First-principles data

Calculations on a surface Si atom (bonded to H and 2 Si, and to C of the adsorbate; 1.5 Å below the adsorbate-free surface's top heavy atom) beside reacted hexafluorobutadiene (split into C4F5 (on Si) and F (on Si)) on OH/H-terminated Si(100)-(2×1) (one of each per dimer, all OH on the same side of the dimer row) (coverage 0.85 × 10¹⁴ cm⁻²) with HSE06 ΔSCF on r²SCAN+rVV10 geometries (remark: its lab check passed, but had no case like this; other products may be lower) yield a Si 2p3/2 core-level binding energy (CLBE, from the surface's pre-adsorption vacuum level, aligned to one measured peak) of 104.32 eV and a Si 2p3/2 BE shift from the substrate signal of 0.63 eV.